We ran SevenNet-l3i5+D3(BJ) (machine-learned potential) on KLaSn2O6 (potassium lanthanum tin oxide) in P4/mmm (+3% axial strain in the [001] direction) and found that its E_strain is 8.545 meV per atom and its tension-positive uniaxial stress is 6.440 GPa.
When zinc-blende GaAs in F-43m (+4.5% uniaxial strain along [110]) is calculated with r2SCAN+rVV10, the E_strain is 15.76 meV per atom and the tension-positive uniaxial stress is 4.807 GPa.
We ran MEAM (force field) on the Co-Pd compound Co6Pd in C2/m (+2.4% biaxial strain parallel to (001)) and found that its E_strain is 15.23 meV per atom and its average in-plane stress (σxx + σyy)/2 (tensile > 0) is 8.480 GPa.
When the Y-Fe-Cu compound YFeCu in Imma (+2% biaxial strain parallel to (001)) is calculated with CHGNet 0.3.0 (machine-learned potential), the E_strain is 3.902 meV per atom and the average in-plane stress (σxx + σyy)/2 (tensile > 0) is 1.759 GPa.
When the Co-Pd-Ni compound Co2PdNi in R-3m (-1% biaxial strain parallel to (0001)) is calculated with EAM (force field), the E_strain is 2.438 meV per atom and the average in-plane stress (σxx + σyy)/2 (tensile > 0) is -3.282 GPa.
When SnHfTe3S in Pm ([010]–[100] shear strain: +3%) is calculated with PBE+D3(BJ), the E_strain is 0.615 meV per atom and the tangential stress is 0.229 GPa.
We ran PET-MAD-S 1.6 (machine-learned potential) on a sheet of GeSe2 (+0.8% biaxial strain in its plane) and found that its E_strain is 1.454 meV per atom and its mean in-plane stress (σxx + σyy)/2 (negative in compression) is 0.763 N/m.
We ran Tersoff (force field) on ordered Ge0.125Si0.875 in R3m (biaxially strained by +1.6% in the (0001) plane, cell otherwise fixed) and found that its E_strain is 7.706 meV per atom and its average in-plane stress (σxx + σyy)/2 (tensile > 0) is 3.592 GPa.
When ordered Sn0.1Si0.4Ge0.5 in Cm (-3% axial strain in the [001] direction) is calculated with r2SCAN meta-GGA, the E_strain is 10.81 meV per atom and the tension-positive uniaxial stress is -4.993 GPa.
When In2GaAlSb4 in Pm (+0.8% biaxial strain in the (100) plane) is calculated with PET-OMAD-S (machine-learned potential), the E_strain is 0.735 meV per atom and the average in-plane stress (σxx + σyy)/2 (tensile > 0) is 0.469 GPa.
We ran PBEsol+D3(BJ) on anhydrous calcium sulfate in F-43m (-2% axial strain in the [111] direction) and found that its E_strain is 0.486 meV per atom and its tension-positive uniaxial stress is -0.302 GPa.
We ran HSE06 hybrid DFT on ordered AlTe0.5Se0.5 in P-6m2 ([11-20]–[0001] shear strain: +3%) (remark: doubtful: it includes the strain energy of another functional's geometry) and found that its E_strain is 0.675 meV per atom.
When the Mn-Fe-Ni compound MnFe2Ni9 in Cmmm (-1% biaxial strain parallel to (001)) is calculated with MEAM (force field), the E_strain is 1.804 meV per atom and the average in-plane stress (σxx + σyy)/2 (tensile > 0) is -2.600 GPa.
When Al4PSb3 in Pmm2 (+1% biaxial strain in the (001) plane) is calculated with DFT (PBE), the E_strain is 1.529 meV per atom and the average in-plane stress (σxx + σyy)/2 (tensile > 0) is 0.871 GPa.
We ran r2SCAN+rVV10 on a sheet of GeSc2Se4 (-0.75% biaxial strain in its plane) and found that its E_strain is 1.101 meV per atom and its mean in-plane stress (σxx + σyy)/2 (negative in compression) is -1.199 N/m.
When Li2SrNb2O7 in I4/mmm (+2% biaxial strain in the (001) plane) is calculated with PBE+D2 (remark: doubtful: it includes the strain energy of another functional's geometry), the E_strain is -0.187 meV per atom.